First-principles data

formula & symmetry & system & expt. & theory & remark & computed band gap E_g [eV] \\
\hline
Fe3Co2Pd5 & C2/m & +1.6% biaxial strain in the (100) plane & - & PBE & - & 0.00 \\
Ti₃WSi₃Ge & No. 6 & +2.4% (001) biaxial strain & - & PBE & - & 0.00 \\
Ca2Ge & P63/mmc & - & - & LAK & - & 0.00 \\
SnSi₃Ge₄ & No. 215 & -2% (001) biaxial strain & - & PBEsol & doubtful: the gap is so narrow that the bands may be crossed or inverted & 0.14 \\
Ga-Pb compound GaPb₃ & No. 194 & +1% (0001) biaxial strain & - & PBE & - & 0.00 \\
ZnCu₂GeTe₄ & No. 82 & +1.6% biaxial (001) strain at constant perpendicular cell length & - & LDA & - & 0.00 \\
P₂TeO₈ & No. 58 & +4.5% (001) biaxial strain & - & PBE & doubtful & 0.00 \\
Cs2PdI6 & I4/mmm & - & - & HSE06 & - & 1.40 \\
InAl₃P₄ (indium aluminum phosphide) & No. 6 & pressurized to 1.5 GPa & - & HSE06@PBE & - & 2.25 \\
LaYO3 & P-3m1 & - & - & rev-vdW-DF2 & - & 3.55 \\
h-Al₂Ti & - & +2.25% strain applied along the [001] axis & - & PBEsol & - & 0.00 \\
VSe2 & P-3m1 & at 3 GPa & - & r2SCAN+D3(BJ) & - & 0.00 \\
HfZr₄O₁₀ (hafnium zirconium oxide) & No. 139 & -0.75% (001) biaxial strain & - & SCAN & - & 3.86 \\
SnGe2Si3N8 & Pm & +3.6% biaxial strain in the (001) plane & - & PBE & - & 2.14 \\
Cu₃TeS₃Cl & No. 160 & +1.6% (0001) biaxial strain & - & LDA+SOC & - & 0.46 \\
ZrWO5 & P1 & - & - & PBE0 & - & 4.05 \\
BIn2N3 & P3m1 & - & - & GW (G0W0 from PBEsol) & - & 0.89 \\
KYPt₂Sb₂ (potassium yttrium platinum antimonide) & No. 25 & - & - & PBE & - & 0.00 \\
YOCl & P4/nmm & - & - & HSE06@PBE & - & 6.44 \\
WSSe & - & 2D slab, uniaxially strained in-plane by +2%, normal to a shortest lattice vector & - & PBE0@PBE & - & 2.80 \\
β-gallium sesquioxide & No. 12 & - & band gap = 4.6 eV (β) & BLYP & - & 2.27 \\
wurtzite aluminium antimonide & - & +1% (0001) biaxial strain & unstrained AlSb (zincblende, F-43m): band gap = 1.6 eV (0 K) & RPBE & - & 0.85 \\
GeTiO₄ & No. 65 & - & - & GW (G0W0 from PBE) & - & 2.88 \\
scandium orthoaluminate & No. 155 & - & - & PBE & - & 4.45 \\